{"formula": "TiMoNi2Al4", "sg": "Pmm2, orthorhombic", "xc": "GGA-PBEsol", "frequency of the lowest Γ-point optical mode (negative values denote imaginary frequencies) [1/cm]": 39.78}
{"formula": "TiSn3S7Te", "sg": "P3m1, trigonal", "xc": "LDA", "density of states N(E) averaged over approximately EF ± 0.4 eV [states/eV per atom]": 0.260}
{"formula": "Sr2IrPt3In4", "sg": "P-4m2", "xc": "PET-OMAD-S (machine-learned potential)", "bulk elastic modulus [GPa]": 90}
{"formula": "Sc3Cu4", "sg": "I4/mmm, tetragonal", "case": "-0.8% biaxial strain in the (001) plane", "xc": "SevenNet-0 (machine-learned potential)", "average volume per atom [A^3/atom]": 16}